Q: What does r2SCAN+rVV10 give for one Kr atom in amorphous SiO2 of ordinary density, built by bond switching (at one cell's lowest site, centred 2.85 Å from the nearest atom of the undisturbed glass, closest contact Kr to O 3.00 Å) (remark: not checked against measurements; the glass is a bond-switching model)?
A: The dissolution energy (referenced to the free gas, negative if favorable) is -0.13 eV and the ZPE correction to E_sol is 0.01 eV.

Task: estimate the r2SCAN on r2SCAN+rVV10 geometries result for one triplet O2 molecule in Si2N2O in the amorphous state (lowest-energy interstitial site of one cell, centre 2.58 Å from the nearest pristine host atom, shortest nonbonded contact O···O 2.54 Å) (remark: not checked against measurements; a learned potential made the glass; the search can miss sites where the gas takes an electron or reacts).
Answer: dissolution energy (referenced to the free gas, negative if favorable) 0.29 eV

Task: estimate the optB86b-vdW on r2SCAN geometries result for Ag on Mo's site in Mo2N (space group I41/amd) (remark: not checked against measurements; the host's order may not be its lowest; the perfect host can distort, which makes this less sure; may not be converged with the cell's size).
Answer: solution energy of Ag relative to bulk Ag and bulk Mo 1.55 eV

Task: estimate the RPBE on r2SCAN geometries result for a Mg dopant on an Al site in Al3Sc (space group Pm-3m) (chemical potentials bounded by the elemental phases or spontaneous vacancy formation, competing compounds not considered) (remark: not checked against measurements).
Answer: dissolution energy of Mg from bulk Mg (Al-rich) 0.45 eV and dissolution energy of Mg from bulk Mg (Sc-rich) -0.13 eV

Task: estimate the RPBE on rescaled r2SCAN geometries result for interstitial B in CoAl (space group Pm-3m) (most stable site, B next to 2 Co and 4 Al, B taken from B2H6 with release of H2) (remark: not checked against measurements; run without spin, though r2SCAN would give the crystal moments).
Answer: E_sol (no ZPE) 3.14 eV and ZPE-corrected solution energy (ZPE from r2SCAN) 2.85 eV

Q: What does RPBE on r2SCAN geometries give for a Cr dopant on an Al site in CuAl2 (space group I4/mcm) (chemical potentials bounded by the elemental phases or spontaneous vacancy formation, competing compounds not considered) (remark: not checked against measurements)?
A: The dissolution energy of Cr from bulk Cr (Cu-rich) is 0.57 eV and the dissolution energy of Cr from bulk Cr (Al-rich) is 0.80 eV.

Q: What does optB86b-vdW on r2SCAN geometries give for a Mn interstitial in WN (space group Pm-3m) (remark: not checked against measurements)?
A: The dissolution energy of Mn, referenced to bulk Mn is -0.07 eV.

Task: estimate the DFT (r2SCAN) result for an added Ru atom in a-Si4O5N2 (q = 0, ensemble mean over amorphous models, lowest-energy site in each) (remark: not checked against measurements; a learned potential made the glass).
Answer: E_sol (ref. bulk Ru) 2.90 eV and solution energy relative to an isolated Ru atom -3.37 eV

Q: What does rev-vdW-DF2 on r2SCAN+rVV10 geometries give for one CO molecule in hydrogenated amorphous silicon nitride (SiN:H) with 20% H (modelled as Si44N62H26) (at one cell's lowest site, centred 2.11 Å from the nearest atom of the undisturbed glass, closest contact C to H 2.05 Å) (remark: not checked against measurements; the glass is a bond-switching model; for the intact gas, which may also react with the glass)?
A: The dissolution energy (referenced to the free gas, negative if favorable) is 0.42 eV.

Task: estimate the r2SCAN+rVV10 result for one triplet O2 molecule in porous organosilicate glass (SiCOH) with two methyl groups to three Si (modelled as Si27C18O45H54) (at one cell's lowest site, centred 2.64 Å from the nearest atom of the undisturbed glass, closest contact O to H 2.70 Å) (remark: not checked against measurements; the glass is a bond-switching model; the search can miss sites where the gas takes an electron or reacts).
Answer: dissolution energy (referenced to the free gas, negative if favorable) -0.24 eV and ZPE correction to E_sol 0.02 eV

Q: What does rev-vdW-DF2 on r2SCAN+rVV10 geometries give for one NO molecule in Si40O40N18C10H14 model of amorphous SiOCN with 11 at.% hydrogen (most stable location in one simulation box, center-to-nearest-atom distance in undisturbed glass: 2.82 Å, shortest contact: O···H 2.72 Å) (remark: not checked against measurements; the glass is a bond-switching model; the search can miss sites where the gas takes an electron or reacts)?
A: The dissolution energy (referenced to the free gas, negative if favorable) is -0.31 eV.

Q: What does r2SCAN+rVV10 give for one CH4 molecule in bridged organosilica glass (SiCOH) with 25% CH2 and 75% O bridges (simulated as Si32C16O48H32) (lowest-energy interstitial site of one cell, centre 2.5 Å from the nearest pristine host atom, shortest nonbonded contact H···H 2.32 Å) (remark: not checked against measurements; the glass is a bond-switching model)?
A: The dissolution energy (referenced to the free gas, negative if favorable) is -0.30 eV and the ZPE correction to E_sol is 0.05 eV.